First-principles data

gaseous Si2HCl5, name: pentachlorodisilane
functional: B2GP-PLYP-D3(BJ)//ωB97X-D3(BJ)
remark: not checked against measurements
negative-ion vertical detachment energy: 2.46 eV

bare α-Al2O3(0001), surface Al atom (bonded to 3 O, and to Cl of the adsorbate; 0.3 Å above the adsorbate-free surface's top heavy atom) beside reacted SiMeCl3 (split into CH3Cl2Si (on Al and O) and Cl (on Al)), coverage 0.73 per nm²
functional: r2SCAN on r2SCAN+rVV10 geometries
remark: other products may be lower
net Bader charge of the aluminum atom in the ground state: 2.46 e
atoms-in-molecules (AIM) charge on Al with the core vacancy present and its charge counted: 2.88 e

β-Si3N4 (space group P63/m), Sn migration by the interstitial mechanism, path: the lowest for long-range travel along one line, charge 0
functional: r²SCAN
remark: not checked against measurements
lowest principal value of the migration dipole tensor, P_saddle − ⟨P_ground⟩ with the ground state averaged over its orientations (positive when it dilates the lattice): -2.0 eV
intermediate principal component of the activation elastic dipole, saddle point minus orientation-averaged ground state (positive if it expands the crystal): 0.1 eV
largest principal value of the saddle-point elastic dipole tensor relative to the orientationally averaged ground-state dipole tensor (positive for lattice expansion): 0.1 eV

ordered Hf0.5Zr0.5O2 (space group Pc, monoclinic), oxygen self-interstitial (O_i), polar orthorhombic phase, Hf and Zr in alternate (001) planes, charge +1, spin 1/2, about C1 symmetry, nucleus: O with 1 O at 1.31 Å, 1 Hf at 2.14 Å and 1 Zr at 2.21 Å, part of the defect and with the most spin
functional: PBEsol on HSE06 geometries
remark: this charge is never the stable one
isotropic ¹⁷O HFCC: -18.4 MHz
anisotropic part b of the ¹⁷O hyperfine interaction (A∥ = a_iso + 2b): -70.0 MHz
Voronoi atomic spin population ρ: 0.396 electrons

the reaction CCN* → C2* + N* on Ru/Si-terminated CsCl-type RuSi(110)
functional: RPBE//rev-vdW-DF2
remark: not checked against measurements
reaction energy E_rxn, non-interacting separate adsorbates: 0.94 eV

isolated neutral H–Os diatomic system, lowest-energy electronic solution found, vs. two non-interacting atoms
functional: scalar-relativistic r2SCAN
remark: not checked against measurements
interaction energy at a separation of 0.3 Å: 508.8 eV
interaction energy at a separation of 0.35 Å: 350.2 eV
interaction energy at a separation of 0.4 Å: 248.5 eV

α-quartz SiO2(0001) with 9.7 geminal silanols per nm², after adsorbing 2.8 HF per nm², removal of one surface atom as H2O(g), 1.44 nm² cell
functional: HSE06//r2SCAN+rVV10
remark: not checked against measurements; an upper bound
ΔE_rem (minimum over sites found, any ligands supplied by the surface): 0.47 eV

an antiparallel bilayer of PtSe2 sliding from AbC AcB to AbC BaC stacking, at +2% biaxial strain, sites lettered from the bottom, anions in capitals
functional: r2SCAN+rVV10
remark: not checked against measurements
EDW (shear wall, FK model): 0.952 eV/nm
FK-model line energy of a tensile stacking boundary: 1.529 eV/nm
domain wall (DW) width (tensile type, Frenkel-Kontorova estimate): 4.93 nm

amorphous In-Ga-Zn oxide (In:Ga:Zn = 1:1:2), O atom (neighbours Zn at 1.82 Å (which has 3 O), Zn at 1.91 Å (4 O), In at 2.06 Å (5 O); 3.4 Å from the defect) at an O vacancy (charge +1; the missing O was bonded to 1 In and 3 Zn; nearest metals Zn at 1.9 Å, In at 1.9 Å, Zn at 2.3 Å, Zn at 2.5 Å and Zn at 3.5 Å)
functional: r²SCAN
remark: a learned potential made the glass; this form is never the stable one in HSE06
s-orbital spin population in the atom's PAW sphere: 0.004 electrons
on-site p spin magnetisation within the PAW radius: 0.081 electrons

bare Ru(0001), reaction [C3H7O]* + HfCl4 → Cl* + [C3H7O]HfCl3 at a full inhibitor layer of isopropanol (bound by iPrOH → C3H7O* + ½ H2; 3.8 per nm²), 1.57 nm² cell
functional: optB88-vdW//r2SCAN+rVV10
remark: not checked against measurements; the separated products may be too high
E(separated products) − E(separated reactants): -0.29 eV

Al2Ca3Si2 (space group Immm, orthorhombic), r2SCAN-relaxed structure, a < b < c
functional: LAK + Boltzmann transport with a constant mean free path
remark: the same calculation in r2SCAN missed its lab check; so anisotropic that a polycrystal's value can lie far from the mean
apparent carrier density 1/(e·abs(⟨RH⟩)) at 295 K: 2.64 ×10²² cm⁻³
Hall mobility at 295 K normalized to a 1 nm mean free path: 0.625 cm²/(V s)

diamond cubic silicon, nitrogen–carbon complex (N_i–C_Si), charge 0, spin 1/2, about C1 symmetry, nucleus: Si with 4 Si at 2.32 to 2.41 Å, 2.37 Å from the atom with the most spin
functional: DD-PBE0 on HSE06 geometries
Voronoi atomic spin population ρ: 0.043 electrons

wurtzite Al0.67Sc0.33N alloyed with B at 4.17% of the cation sites, cell and ions relaxed to zero stress, one Al30Sc16B2N48 SQS cell, single ferroelectric domain
functional: PBEsol
remark: not checked against measurements
elastic constant C11: 284 GPa
elastic constant C12: 146 GPa
elastic constant C13: 132 GPa
elastic constant C33: 183 GPa
elastic constant C44: 99 GPa

Lu3Ir2Ge3 (space group Cmcm), r2SCAN structure, axes a < b < c
functional: r2SCAN with spin–orbit coupling
Sharvin conductance per unit area through the (001) plane: 0.215 ×10¹⁵ S/m²
Sharvin conductance per unit area through the (100) plane: 0.358 ×10¹⁵ S/m²
Sharvin conductance per unit area through the (010) plane: 0.236 ×10¹⁵ S/m²
Sharvin conductance per unit area through the (110) plane: 0.349 ×10¹⁵ S/m²
Sharvin conductance per unit area through the (101) plane: 0.354 ×10¹⁵ S/m²
Sharvin conductance per unit area through the (011) plane: 0.227 ×10¹⁵ S/m²

carbon (space group Fd-3m, cubic), substitutional gold dopant (Au_C), 1×10^20 uncharged defects per cm³, each with 3 unpaired electrons
functional: r2SCAN + T-matrix and Boltzmann transport
remark: this method missed its lab check; leaves out scattering by the defect's spin or reorientation
300 K lattice thermal conductivity with phonon MFPs boundary-limited to 20 nm: 62.7 W/m-K
300 K lattice thermal conductivity with phonon MFPs boundary-limited to 100 nm: 172 W/m-K
300 K lattice thermal conductivity with phonon MFPs boundary-limited to 1000 nm: 325 W/m-K

oxygen vacancy near the interface between nitrided SiO2 and the polar faces of 4H-SiC, in amorphous SiO2, 3.0 Å from interface 1 (nitrided SiO2 on Si-face 4H-SiC(0001)), site bonded to 2 Si
functional: HSE06
remark: one site in one model; a lower state of another sort isn't counted; this method missed its lab check
ε(+2/0) − E_VBM, 4H-SiC: 0.84 eV
energy of the 4H-SiC CBM above the +2/0 transition level: 2.30 eV
(+2/0) charge transition level above the a-SiO2 VBM: 3.37 eV
(+2/0) charge transition level below the CBM of amorphous SiO2: 4.10 eV

the reaction IrHCl2* → IrCl2* + H* on Ir(111)
functional: rev-vdW-DF2
remark: this method puts whole depositions too far uphill; a bond is so stretched that an adsorbate may be little more than its pieces
reaction energy E_rxn, non-interacting separate adsorbates: 0.12 eV

interstitial O in amorphous InGaZnO4, at a site where it rests at charge 0 as a peroxide ion, with O bonded to Ga at 1.95 Å, In at 2.29 Å, and O bonded to Ga at 1.90 Å, Zn at 1.97 Å, Fermi level at the conduction band minimum, against ½O2
functional: HISS
remark: a learned potential made the glass; not checked against measurements, and a related check on crystals missed; one site in one model
ΔEf (charge 0): 0.86 eV
ΔEf (charge -2): -1.84 eV

gas-phase reaction TaF5 + SiH4 → TaHF4 + SiH3F
functional: CCSD(T)//PBE0-D3(BJ)
remark: not checked against measurements
reaction enthalpy change, ΔH_rxn (298 K): 51.6 kJ/mol

A-lanthana, vacancy–nitrogen complex (V_La–N_O), charge +1, spin 1/2, on the O site with 4 La at a mean 2.39 Å, about C1 symmetry, nucleus: La with 7 O at 2.35 to 2.61 Å and 1 N at 2.96 Å, 2.96 Å from the atom with the most spin
functional: HSE06
remark: the isotropic part lacks core polarization
lanthanum-139 principal hyperfine constant closest to zero: 22.4 MHz
¹³⁹La A-tensor principal component (intermediate in magnitude): 24.9 MHz
principal ¹³⁹La hyperfine coupling of largest magnitude: 28.8 MHz

zinc-blende AlP (space group F-43m), H on P's site, charge +2, H relaxed off the site, no free-carrier scattering
functional: HSE06 (partly with r2SCAN force constants) + T-matrix and Boltzmann transport
remark: the same calculation in r2SCAN missed its lab check on dopants that give free carriers; the defect's scattering is probably a little low
κ_lat(300 K) at a defect concentration of 1×10¹⁷ cm⁻³: 105 W/m-K
lattice thermal conductivity (LTC) with 1 × 10^18 defects/cm^3 at T = 300 K: 102 W/m-K
lattice thermal conductivity (LTC) with 1 × 10^19 defects/cm^3 at T = 300 K: 84.1 W/m-K
lattice thermal conductivity at 300 K for a defect concentration of 1 × 10²⁰ cm⁻³: 39.7 W/m-K
κ_lat(300 K) at a defect concentration of 1×10²¹ cm⁻³: 13.1 W/m-K

rutile germania, vacancy–arsenic complex (V_O–As_Ge), most favourable atomic arrangement for each defect charge
functional: r²SCAN
remark: not checked against measurements
lowest diagonal component of the elastic dipole tensor in its principal axes, for charge state +1 and a Fermi level at the valence band edge (positive if it swells the crystal): -1.0 eV
middle eigenvalue of the elastic dipole tensor, charge state +1, EF at the valence band maximum (positive for lattice expansion): 3.3 eV
largest principal elastic dipole component, q = +1, Fermi level referenced to and set at the VBM (positive sign for lattice dilation): 13.6 eV

monoclinic zirconium dioxide (space group P2_1/c, monoclinic), fluorine interstitial (F_i), total magnetization (μB): 1 for q = 0, 0 for q = -1, metastable minimum for q = 0
functional: HSE06
remark: such barriers missed their lab check, and real ones can be far lower
classical electron capture barrier at charge 0 from the configuration coordinate diagram: 0.89 eV

H interstitial near the amorphous Al2O3/amorphous InGa3Zn2O8 interface, distance to interface 2 = 1.3 Å, in a-InGa3Zn2O8, CN(O) = 1 at q = +1, CN(Ga) = 1 and CN(In) = 1 at q = -1
functional: HSE06
remark: one site in one model; one charge is only metastable; the glass itself may hold the carrier; not converged with the cell's size; its depth differs with its charge; this method missed its lab check; includes rebonding
mass-weighted structural difference between the equilibrium geometries in charge states +1 and -1: 16.5 amu^½ Å